Computed values

When the aqueous Si(NH$_2$)$_3$-NHSi(CH$_3$)$_3$ + HF + H$_3$O⁺ reaction (Si–N cleavage, SiCN cluster model) (3 further explicit waters, etchant at 1 mol/L, its parts already together, a second alternative to the lowest path found, associative path) is calculated with ωB97M-V/SMD//B3LYP-D4 (remark: this method missed its lab check; ωB97M-V's Si-N barriers are far below those from measured etch rates), the Gibbs energy barrier at 25 °C (largest rise from the reactants or any minimum reached first) is 49.7 kJ/mol.
When the aqueous cleavage of the Si-O bond of Si(OH)3-OSi(OH)3 (a cluster model of SiO2) by water (1 further explicit water, in pure water, associative path) is calculated with PBE0-D3(BJ)/SMD//B3LYP-D4 (remark: this method missed its lab check), the Gibbs energy barrier at 25 °C (largest rise from the reactants or any minimum reached first) is 106.3 kJ/mol and the log10 of the Eyring rate per bond in s⁻¹ (25 °C, in pure water) is -5.8.